(101)-oriented α-cristobalite SiO2 with a single-silanol surface concentration of 4.9 × 10¹⁴ cm⁻², N atom (in a molecule with no bond to the surface; bonded to H, N and C; donating an H bond to O) of intact adsorbed benzotriazole, surface coverage 0.61 nm⁻² / HSE06 ΔSCF on r²SCAN+rVV10 geometries (remark: its lab check passed, but had no case like this) / N 1s core-electron binding energy (CEBE) from the adsorbate-free substrate's vacuum level on a scale anchored to one measured line: 406.80 eV
bare Ru(0001), N atom (bonded to 2 C and Sn; one of 2 alike) of intact adsorbed Sn(NMe2)4, coverage 0.99 per nm² / PBEsol ΔSCF on r²SCAN+rVV10 geometries (remark: its lab check passed, but had no case like this; partly dissociated, with a bond stretched by over 18%; at best metastable, as a reacted form is lower) / E_B(N 1s) (E_F = 0, calibrated to one experimental line): 397.44 eV
β-Si3N4(0001) termination carrying 6.0 NH2 + 6.0 NH per nm², N atom (in AlCl2H5HfN3; bonded to 2 H, Al and Hf) of the adsorbed product of the step Hf-N-H* + AlCl3 → Hf-N-AlCl2* + HCl (earlier: HfCl4 binds at N-H and loses Cl as HCl, then NH3 replaces the grafted group's Cl with NH2, releasing HCl (three times)), surface coverage 0.67 nm⁻² / PBEsol ΔSCF on r²SCAN+rVV10 geometries (remark: its lab check passed, but had no case like this; the product may have lower forms) / N 1s core-electron binding energy (CEBE) from the adsorbate-free substrate's vacuum level on a scale anchored to one measured line: 402.14 eV / XPS chemical shift of N 1s from the substrate component: 1.59 eV
bare (110) face of NiAl, N atom (bonded to 2 C and Hf; one of 2 alike) of intact adsorbed Hf(NMe2)4, surface coverage 1.08 nm⁻² / RPBE ΔSCF on r²SCAN+rVV10 geometries (remark: its lab check passed, but had no case like this; the hole is probably overscreened in this small cell) / E_B(N 1s) (E_F = 0, calibrated to one experimental line): 398.15 eV
clean Ir(111) surface, N atom (bonded to 2 C and Sn; one of 2 alike) of intact adsorbed Sn(NMe2)4, surface coverage 0.98 nm⁻² / RPBE ΔSCF on r²SCAN+rVV10 geometries (remark: its lab check passed, but had no case like this; partly dissociated, with a bond stretched by over 18%; at best metastable, as a reacted form is lower) / E_B(N 1s) (E_F = 0, calibrated to one experimental line): 397.06 eV
bare (10-10) face of AlN, N atom (in C6H18HfN3; bonded to 2 C and Hf) of the adsorbed product of the step Hf(NMe2)4 → Hf(NMe2)3* + NMe2*, surface coverage 1.08 nm⁻² / HSE06 ΔSCF on r²SCAN+rVV10 geometries (remark: its lab check passed, but had no case like this; the product may have lower forms) / N 1s core-electron binding energy (CEBE) from the adsorbate-free substrate's vacuum level on a scale anchored to one measured line: 402.98 eV / XPS chemical shift of N 1s from the substrate component: 1.86 eV
clean m-HfO2(-111), N atom (bonded to 2 C, and to Hf of the surface) of intact adsorbed pyridine, surface coverage 0.76 nm⁻² / PBEsol ΔSCF on r²SCAN+rVV10 geometries (remark: its lab check passed, but had no case like this) / N 1s core-electron binding energy (CEBE) from the adsorbate-free substrate's vacuum level on a scale anchored to one measured line: 405.35 eV
Al2O3(0001) (α phase, clean surface), N atom (bonded to 2 C and Si, and to Al of the surface; one of 2 alike) of intact adsorbed SiH2(NEt2)2, surface coverage 0.73 nm⁻² / PBEsol ΔSCF on r²SCAN+rVV10 geometries (remark: its lab check passed, but had no case like this; partly dissociated, with a bond stretched by over 18%) / N 1s core-electron binding energy (CEBE) from the adsorbate-free substrate's vacuum level on a scale anchored to one measured line: 403.58 eV
TiN(111), with a full layer of O in the places of the next N, and H on one O in three, N atom (in C5H9N2, which has no bond to the surface; bonded to 3 C; one of 2 alike) of reacted 1,3-dimethylimidazol-2-ylidene (turned into C5H9N2 (with H from the slab, with no bond to the surface)), coverage 1.08 per nm² / PBEsol ΔSCF on r²SCAN+rVV10 geometries (remark: its lab check passed, but had no case like this; an idealized termination; other products may be lower; the hole is probably overscreened in this small cell; a charge-transfer final state, so the main line may lie higher) / E_B(N 1s) (E_F = 0, calibrated to one experimental line): 401.98 eV / XPS chemical shift of N 1s from the substrate component: 4.55 eV
0.5 ML O(3-fold hollow)/Mo(110)-(2×1), N atom (bonded to 2 H and C, and to Mo of the surface) of intact adsorbed BuNH2, surface coverage 0.89 nm⁻² / RPBE ΔSCF on r²SCAN+rVV10 geometries (remark: its lab check passed, but had no case like this) / E_B(N 1s) (E_F = 0, calibrated to one experimental line): 399.89 eV
bare Cu(111), N atom (bonded to H and 2 C, and to Cu of the surface) of intact adsorbed HNMe2, coverage 1.14 per nm² / r²SCAN ΔSCF on r²SCAN+rVV10 geometries (remark: its lab check passed, but had no case like this) / E_B(N 1s) (E_F = 0, calibrated to one experimental line): 399.85 eV
Si(100)-(2×1) with the dangling bond of every dimer atom saturated by one H, N atom (in C4H13N2Si; bonded to 2 C and Si; one of 2 alike) of the adsorbed product of the step Si-H* + SiH(NMe2)3 → Si-SiH(NMe2)2* + HNMe2, surface coverage 0.85 nm⁻² / HSE06 ΔSCF on r²SCAN+rVV10 geometries (remark: its lab check passed, but had no case like this; the product may have lower forms) / N 1s core-electron binding energy (CEBE) from the adsorbate-free substrate's vacuum level on a scale anchored to one measured line: 402.89 eV